Calculations on rhombohedral LiCa2AgCl6 in R3, No. 146 (P = 1.5 GPa) with HSEsol yield a computed energy band gap of 5.18 eV. Calculations on tetragonal ZrNbTa2Ge2 in P4mm, No. 99 with PBEsol+DMFT yield a computed energy band gap of 0.00 eV.